First-principles data

| Formula | Symmetry | System | Method | Remark | Substitution energy E_sub [eV] |
|---|---|---|---|---|---|
| Sr2ScSbO6 | C2/m | Sn substituting for Sb, 1 in 4 | GGA-PBEsol | - | 1.73 |
| Ga6PAs4Sb | Pmm2 | Te substituting for As (site 3 of 4), 1 in 8 | HSE | doubtful: it includes the strain energy of another functional's geometry | 1.25 |